DFT results

| crystal | symmetry | case | method | remark | e²qQ/h for ⁶⁹Ga [MHz] | net unpaired spin inside the atomic Voronoi polyhedron [electrons] |
|---|---|---|---|---|---|---|
| wurtzite GaN | P63mc | Be_i–B_Ga, charge +1, spin 1/2, about Cs symmetry, nucleus: Ga with 4 N at 1.93 to 2.08 Å, 2.5 Å from the atom with the most spin, mean of 2 alike | r2SCAN on HSE06 geometries | this charge is never the stable one | 29.6 | 0.033 |
| monoclinic Ga2O3 | - | Mg_Ga–Be_Ga, charge -1, spin 1/2, on the Ga site with 4 O at a mean 1.84 Å and the Ga site with 6 O at a mean 2.00 Å, about C1 symmetry, nucleus: Ga with 4 O at 1.83 to 1.86 Å, 3.53 Å from the atom with the most spin | DD-PBE0 on HSE06 geometries | - | -18.3 | -0.001 |